First-principles data

H-saturated Si(100)-2×1 (two H per dimer, one on each Si), band of the umbrella of CH3 bonded to Si (3 modes per cell) at the reacting site after the step Si-H* + SiMe3Cl → Si-SiMe3* + HCl, 1.2 nm² per periodic cell
functional: r²SCAN+rVV10
remark: the product may have lower forms
ω_harm (lowest mode of the band): 1254 cm-1
highest harmonic frequency in the band: 1266 cm-1

β-Si3N4(0001) with 6.0 NH2 and 6.0 NH per nm², band of the bend of CH bonded to two C and Hf (the 4th highest in wavenumber of 5 such; 5 modes per cell) at the reacting site after the step N-H* + Hf(MeCp)2Me(OMe) → N-Hf(MeCp)2(OMe)* + CH4, 1.5 nm² cell
functional: r²SCAN+rVV10
remark: such values missed their lab check in r2SCAN+rVV10; the product may have lower forms
ω_harm (lowest mode of the band): 871 cm-1
highest harmonic frequency in the band: 965 cm-1
harmonic infrared absorption frequency for surface-normal polarisation: 880 cm-1
infrared absorption wavenumber (harmonic approx., in-plane field): 896 cm-1

a-SiO₂ surface at a coverage of 4.1 OH/nm², band of the rock of CH3 bonded to N (mixed with the rock of CH3 bonded to C; the lower in wavenumber of 2 such; 4 modes per cell) at the reacting site before the step O-H* + O-Hf(NEtMe)3* → (O)2Hf(NEtMe)2* + HNEtMe (earlier: Hf(NEtMe)4 binds at O-H and loses NEtMe as HNEtMe), 1.5 nm² per periodic cell
functional: r²SCAN+rVV10
remark: such values missed their lab check in r2SCAN+rVV10; one small patch, and a learned potential made the glass
ω_harm (lowest mode of the band): 1098 cm-1
highest harmonic frequency in the band: 1133 cm-1